First-principles data

diamond cubic Si in Fd-3m, 300 K, relaxation-time approximation by PBEsol (partly with r2SCAN force constants) + Boltzmann transport (3- and 4-phonon and isotope scattering) => phonon mean-free-path threshold below which 10% of heat conduction occurs 35 nm, phonon mean-free-path threshold below which 50% of heat conduction occurs 620 nm, phonon mean-free-path threshold below which 90% of heat conduction occurs 14000 nm
beta-Si3N4, 300 K, relaxation-time approximation by PBEsol (partly with r2SCAN force constants) + Boltzmann transport (3- and 4-phonon and isotope scattering) (remark: this method makes the pure crystal's conductivity far too high) => phonon mean-free-path threshold below which 10% of heat conduction occurs 35 nm, phonon mean-free-path threshold below which 50% of heat conduction occurs 210 nm, phonon mean-free-path threshold below which 90% of heat conduction occurs 1600 nm
InN, 300 K, relaxation-time approximation by HSE06 (partly with r2SCAN force constants) + Boltzmann transport (3- and 4-phonon and isotope scattering) => phonon mean-free-path threshold below which 10% of heat conduction occurs 60 nm, phonon mean-free-path threshold below which 50% of heat conduction occurs 300 nm, phonon mean-free-path threshold below which 90% of heat conduction occurs 3900 nm
zinc-blende GaSb in F-43m, 300 K, relaxation-time approximation by r2SCAN + Boltzmann transport (3- and 4-phonon and isotope scattering) => phonon mean-free-path threshold below which 10% of heat conduction occurs 35 nm, phonon mean-free-path threshold below which 50% of heat conduction occurs 570 nm, phonon mean-free-path threshold below which 90% of heat conduction occurs 3100 nm
ZnTe in F-43m, 300 K, relaxation-time approximation by r2SCAN + Boltzmann transport (3- and 4-phonon and isotope scattering) => phonon mean-free-path threshold below which 10% of heat conduction occurs 20 nm, phonon mean-free-path threshold below which 50% of heat conduction occurs 370 nm, phonon mean-free-path threshold below which 90% of heat conduction occurs 1700 nm
alpha-Al2O3 in R-3c, 300 K, relaxation-time approximation by HSE06 (partly with r2SCAN force constants) + Boltzmann transport (3- and 4-phonon and isotope scattering) => phonon mean-free-path threshold below which 10% of heat conduction occurs 6.1 nm, phonon mean-free-path threshold below which 50% of heat conduction occurs 51 nm, phonon mean-free-path threshold below which 90% of heat conduction occurs 630 nm
rhombohedral ZnInGaO4 in R3m, ordered model, 300 K, relaxation-time approximation by HSE06 (partly with r2SCAN force constants) + Boltzmann transport (3- and 4-phonon and isotope scattering) (remark: the real, disordered material conducts heat much less well) => phonon mean-free-path threshold below which 10% of heat conduction occurs 8.7 nm, phonon mean-free-path threshold below which 50% of heat conduction occurs 180 nm, phonon mean-free-path threshold below which 90% of heat conduction occurs 2400 nm
ZnSe, 300 K, relaxation-time approximation by PBEsol (partly with r2SCAN force constants) + Boltzmann transport (3- and 4-phonon and isotope scattering) => phonon mean-free-path threshold below which 10% of heat conduction occurs 13 nm, phonon mean-free-path threshold below which 50% of heat conduction occurs 180 nm, phonon mean-free-path threshold below which 90% of heat conduction occurs 1500 nm
GaP, 300 K, relaxation-time approximation by r2SCAN + Boltzmann transport (3- and 4-phonon and isotope scattering) => phonon mean-free-path threshold below which 10% of heat conduction occurs 66 nm, phonon mean-free-path threshold below which 50% of heat conduction occurs 770 nm, phonon mean-free-path threshold below which 90% of heat conduction occurs 4300 nm
alpha-Ga2O3 in R-3c, 300 K, relaxation-time approximation by HSE06 (partly with r2SCAN force constants) + Boltzmann transport (3- and 4-phonon and isotope scattering) => phonon mean-free-path threshold below which 10% of heat conduction occurs 3.2 nm, phonon mean-free-path threshold below which 50% of heat conduction occurs 60 nm, phonon mean-free-path threshold below which 90% of heat conduction occurs 510 nm
MgO, 300 K, relaxation-time approximation by PBEsol (partly with r2SCAN force constants) + Boltzmann transport (3- and 4-phonon and isotope scattering) => phonon mean-free-path threshold below which 10% of heat conduction occurs 6.8 nm, phonon mean-free-path threshold below which 50% of heat conduction occurs 37 nm, phonon mean-free-path threshold below which 90% of heat conduction occurs 2300 nm